Calculated properties

tetragonal In<sub>3</sub>PSb<sub>2</sub> (space group I-4m2, #119) by PET-MAD-S 1.6 (machine-learned potential) → G<sub>Hill</sub> 23.46 GPa, Young's modulus (Voigt–Reuss–Hill average) 60.70 GPa, elastic tensor component C<sub>11</sub> 85.46 GPa, elastic tensor component C<sub>12</sub> 22.85 GPa, elastic tensor component C<sub>13</sub> 38.86 GPa, elastic tensor component C<sub>33</sub> 69.24 GPa
monoclinic N<sub>2</sub>OSiSn (space group Cc, #9) by MACE-MPA-0 (machine-learned potential) → G<sub>Hill</sub> 44.12 GPa, Young's modulus (Voigt–Reuss–Hill average) 109.5 GPa, ν<sub>VRH</sub> 0.240, longitudinal wave velocity of the polycrystalline aggregate 5.599 km/s, transverse acoustic velocity v<sub>T</sub> in polycrystalline form 3.273 km/s, θ<sub>D</sub>^el 434.4 K
GaAs (space group P63mc), on the lattice of InAs by GGA-PBEsol → G<sub>Hill</sub> 29.97 GPa, Young's modulus (Voigt–Reuss–Hill average) 62.52 GPa, elastic tensor component C<sub>11</sub> 64.73 GPa, elastic tensor component C<sub>12</sub> 3.84 GPa, elastic tensor component C<sub>13</sub> -0.90 GPa, elastic tensor component C<sub>33</sub> 71.71 GPa [observed: unstrained GaAs (F-43m): Young's modulus = 116 GPa; unstrained GaAs (phase not stated): shear modulus = 46.6 GPa (isotropic average)]
monoclinic Ga<sub>2</sub>GeO<sub>7</sub>Si (space group Cm, #8) by GGA-PBE → G<sub>Hill</sub> 48.17 GPa, Young's modulus (Voigt–Reuss–Hill average) 128.9 GPa
tetragonal HgSeTe<sub>2</sub>Zn<sub>2</sub> (space group I-4m2, #119) by Stillinger-Weber (force field) → G<sub>Hill</sub> 20.65 GPa, Young's modulus (Voigt–Reuss–Hill average) 55.18 GPa, elastic tensor component C<sub>11</sub> 76.31 GPa, elastic tensor component C<sub>12</sub> 39.38 GPa, elastic tensor component C<sub>13</sub> 48.34 GPa, elastic tensor component C<sub>33</sub> 82.56 GPa
tetragonal InO<sub>8</sub>SbSi<sub>2</sub> (space group I-4m2, #119) by PET-MAD-S 1.6 (machine-learned potential) → G<sub>Hill</sub> 98.49 GPa, Young's modulus (Voigt–Reuss–Hill average) 254.5 GPa, elastic tensor component C<sub>11</sub> 365.3 GPa, elastic tensor component C<sub>12</sub> 58.97 GPa, elastic tensor component C<sub>13</sub> 139.1 GPa, elastic tensor component C<sub>33</sub> 473.4 GPa
CaCdAsI (space group Pmm2) by MACE-MPA-0 (machine-learned potential) → G<sub>Hill</sub> 4.67 GPa, Young's modulus (Voigt–Reuss–Hill average) 13.16 GPa, ν<sub>VRH</sub> 0.408, longitudinal wave velocity of the polycrystalline aggregate 2.801 km/s, transverse acoustic velocity v<sub>T</sub> in polycrystalline form 1.105 km/s, θ<sub>D</sub>^el 110.5 K
rhombohedral Hf<sub>2</sub>N<sub>3</sub>Zr<sub>2</sub> (space group R3m, #160) by PET-OMAD-S (machine-learned potential) → G<sub>Hill</sub> 96.22 GPa, Young's modulus (Voigt–Reuss–Hill average) 248.1 GPa, elastic tensor component C<sub>11</sub> 354.3 GPa, elastic tensor component C<sub>12</sub> 119.5 GPa, elastic tensor component C<sub>13</sub> 116.2 GPa, elastic tensor component C<sub>33</sub> 351.7 GPa
orthorhombic AgCuS (space group Cmcm, #63) by LDA (remark: doubtful: it relaxed to a cell whose proportions differ from the given one's by over 8%) → G<sub>Hill</sub> 17.17 GPa, Young's modulus (Voigt–Reuss–Hill average) 46.82 GPa, ν<sub>VRH</sub> 0.364, longitudinal wave velocity of the polycrystalline aggregate 3.417 km/s, transverse acoustic velocity v<sub>T</sub> in polycrystalline form 1.581 km/s
Hg8S5Se3 (space group P3m1) by PET-OMat-S (machine-learned potential) → G<sub>Hill</sub> 15.68 GPa, Young's modulus (Voigt–Reuss–Hill average) 42.14 GPa, elastic tensor component C<sub>11</sub> 66.98 GPa, elastic tensor component C<sub>12</sub> 37.21 GPa, elastic tensor component C<sub>13</sub> 29.66 GPa, elastic tensor component C<sub>33</sub> 77.98 GPa
tetragonal Mg<sub>3</sub>STe<sub>2</sub> (space group I-4m2, #119) by GGA-PBE → G<sub>Hill</sub> 14.03 GPa, Young's modulus (Voigt–Reuss–Hill average) 37.65 GPa, elastic tensor component C<sub>11</sub> 64.64 GPa, elastic tensor component C<sub>12</sub> 23.77 GPa, elastic tensor component C<sub>13</sub> 34.14 GPa
monoclinic Al<sub>7</sub>GaP<sub>8</sub> (space group Pm, #6) by PET-MAD-S 1.6 (machine-learned potential) → G<sub>Hill</sub> 48.24 GPa, Young's modulus (Voigt–Reuss–Hill average) 120.8 GPa, ν<sub>VRH</sub> 0.253, hardness (Vickers, empirical estimate) 7.284 GPa, longitudinal wave velocity of the polycrystalline aggregate 7.551 km/s, transverse acoustic velocity v<sub>T</sub> in polycrystalline form 4.344 km/s
orthorhombic MoSe<sub>4</sub>Te<sub>4</sub>W<sub>3</sub> (space group Pmm2, #25) by PET-OMat-S+D3(BJ) (machine-learned potential) → G<sub>Hill</sub> 32.69 GPa, Young's modulus (Voigt–Reuss–Hill average) 80.99 GPa, ν<sub>VRH</sub> 0.239
monoclinic GeHfO<sub>7</sub>Y<sub>2</sub> (space group Cm, #8) by MACE-MPA-0 (machine-learned potential) → G<sub>Hill</sub> 35.91 GPa, Young's modulus (Voigt–Reuss–Hill average) 97.16 GPa
wurtzite SiGe (space group P63mc) by GGA-PBEsol → G<sub>Hill</sub> 52.99 GPa, Young's modulus (Voigt–Reuss–Hill average) 130.4 GPa, E − E(P3m1) 10.37 meV/atom, ν<sub>VRH</sub> 0.231, hardness (Vickers, empirical estimate) 8.001 GPa
monoclinic Mg<sub>3</sub>O<sub>4</sub>Zn (space group P2/m, #10) by GGA-PBE → G<sub>Hill</sub> 99.41 GPa, Young's modulus (Voigt–Reuss–Hill average) 245.1 GPa, ν<sub>VRH</sub> 0.233, longitudinal wave velocity of the polycrystalline aggregate 8.146 km/s, transverse acoustic velocity v<sub>T</sub> in polycrystalline form 4.807 km/s